| formula | space group | system | method | remark | result |
|---|---|---|---|---|---|
| ordered Sc0.125Al0.875N | Cm, no. 8 | C interstitial (C_i), ordered alloy | HSE06 | a lower state may be missing; the host's gap may be too narrow; this method missed its lab check | transition level above valence band (+4/+3) 1.08 eV; transition level below conduction band (+4/+3) 4.29 eV; transition level above valence band (+3/+2) 1.39 eV; transition level below conduction band (+3/+2) 3.99 eV; transition level above valence band (+2/+1) 2.29 eV; transition level below conduction band (+2/+1) 3.08 eV |
| diamond cubic Si | Fd-3m, no. 227 | vanadium interstitial | r2SCAN with HSE06 band edges | a lower state may be missing; less sure for a partly filled d or f shell; a charge may not be stable | transition level above valence band (0/-1) 1.13 eV; transition level below conduction band (0/-1) 0.01 eV |
| rock-salt MgO | - | Pt on the Mg site (Pt_Mg), lowest-energy configuration for each charge state | r2SCAN | not checked against measurements | transition level above valence band (+2/+1) 1.98 eV; pressure coefficient of the transition level's height above the valence band (+2/+1) 1 meV/GPa; pressure coefficient of the transition level's depth below the conduction band (+2/+1) 61 meV/GPa |
| h-BN | - | Mo interstitial (Mo_i) | DD-RSH-CAM | a lower state may be missing; less sure for a partly filled d or f shell; this method missed its lab check | transition level above valence band (+3/+2) 0.44 eV; transition level below conduction band (+3/+2) 6.29 eV; transition level above valence band (+2/+1) 1.85 eV; transition level below conduction band (+2/+1) 4.88 eV; transition level above valence band (+1/0) 3.51 eV; transition level below conduction band (+1/0) 3.22 eV |
| CdI2-type HfS2 | - | W interstitial (W_i) | HSE06 | a lower state may be missing; spin-orbit coupling matters here, and is left out; a less sure level; may be too deep; less sure for a partly filled d or f shell; this method missed its lab check | transition level above valence band (+2/+1) 1.68 eV; transition level below conduction band (+2/+1) 0.15 eV |
| C | Fd-3m | Ge on C's site next to a vacancy of C, net spin 2 μB at charge 0 and 1 μB at charge -1 | HSE06 | - | transition level above valence band (0/-1) 1.93 eV; transition level below conduction band (0/-1) 3.37 eV |
| 3R-MoS2 | R3m, no. 160 | In on the Mo site (In_Mo) | DD-RSH-CAM | a charge may not be stable; this method missed its lab check | transition level above valence band (-2/-3) 1.28 eV; transition level below conduction band (-2/-3) 0.10 eV |
| HfO4Si | I41/amd, no. 141 | C interstitial (C_i) | HSE06 | a lower state may be missing; the host's gap may be too narrow; this method missed its lab check | transition level above valence band (+4/+2) 3.13 eV; transition level below conduction band (+4/+2) 4.08 eV; transition level above valence band (+2/0) 3.51 eV; transition level below conduction band (+2/0) 3.70 eV; transition level above valence band (0/-1) 4.21 eV; transition level below conduction band (0/-1) 3.00 eV |
| ferroelectric orthorhombic HfO2 | - | W interstitial (W_i) | r2SCAN with HSE06 band edges | a lower state may be missing; spin-orbit coupling matters here, and is left out; less sure for a partly filled d or f shell; an unsure finite-size correction; the host's gap may be too narrow | transition level above valence band (+6/+5) 1.43 eV; transition level below conduction band (+6/+5) 4.65 eV; transition level above valence band (+5/+4) 1.99 eV; transition level below conduction band (+5/+4) 4.09 eV |
| Bi_Ga in free-standing monolayer GaSe | - | - | r2SCAN+rVV10 | such values missed their lab check | transition level above valence band (+2/+1) -0.24 eV; transition level below conduction band (+2/+1) 2.83 eV; transition level relative to the vacuum level (+2/+1) -6.32 eV; transition level above valence band (+1/0) 0.43 eV; transition level below conduction band (+1/0) 2.16 eV; transition level relative to the vacuum level (+1/0) -5.65 eV |
| wurtzite CdS | - | Cl interstitial (Cl_i) | r2SCAN+rVV10 with HSE06 band edges | a lower state may be missing | transition level above valence band (+1/-1) 0.99 eV; transition level below conduction band (+1/-1) 1.24 eV |
| 3C-SiC | F-43m | P on Si's site next to a vacancy of C, in its lowest form at each charge | r2SCAN | not checked against measurements | transition level above valence band (+2/+1) 0.78 eV; pressure coefficient of the transition level's height above the valence band (+2/+1) -4 meV/GPa; pressure coefficient of the transition level's depth below the conduction band (+2/+1) 1 meV/GPa |
| 2H-MoTe2 | - | Sb on the Te site (Sb_Te) | DD-RSH-CAM | may be too deep; this method missed its lab check | transition level above valence band (0/-1) 0.22 eV; transition level below conduction band (0/-1) 0.92 eV |
| ordered Hf0.5Zr0.5O2 | Pc, no. 7 | pair made of C on the O site and Si on the Hf site (C_O–Si_Hf), ordered alloy, lowest-energy configuration for each charge state | HSE06 | its two charges lie on unlike sites or axes; not checked against measurements | transition level above valence band (+2/+1) 3.45 eV; pressure coefficient of the transition level's height above the valence band (+2/+1) 37 meV/GPa; pressure coefficient of the transition level's depth below the conduction band (+2/+1) -26 meV/GPa |
| substrate-free 1L 2H-MoSe2 with one Pd adatom | - | - | dielectric-dependent range-separated hybrid r2SCAN | a charge is only barely stable; such values missed their lab check | transition level above valence band (+1/0) 0.02 eV; transition level below conduction band (+1/0) 2.42 eV; transition level relative to the vacuum level (+1/0) -5.97 eV |
| ordered Ge0.25Si0.75 | P-4m2, no. 115 | Be on the Si site (Be_Si), at the 2g position of the ordered alloy, a site surrounded by 2 Si and 2 Ge atoms at 2.38 Å on average | r2SCAN with HSE06 band edges | this method missed its lab check | transition level above valence band (-1/-2) 0.31 eV; transition level below conduction band (-1/-2) 0.61 eV |